Simulation summary

Within r²SCAN, Ga₅Rh₆Y₃ (space group Pmmn) is found to have a formation enthalpy of -0.9 eV/atom.
Cr₂Hf (space group Fd3̄m) was studied in r²SCAN, where its net magnetization equals 0.0 Bohr magnetons per atom.